Computed values

We ran r2SCAN+rVV10 on InAlO3 (space group Cm) and found that its calculated direct gap Eg,dir is 2.531 eV.
We ran HSE06 on SbBa3N (space group P63/mmc) (keeping the LiBa3N lattice) and found that its calculated direct gap Eg,dir is 1.157 eV.
We ran HSE06 on SnGeSi2O8 (space group Imm2) (biaxially strained by -1% in the (010) plane) and found that its calculated direct gap Eg,dir is 4.900 eV.
When normal spinel magnesium aluminium oxide (biaxially strained by -1% in the (001) plane) is calculated with PBEsol, the calculated direct gap Eg,dir is 5.306 eV.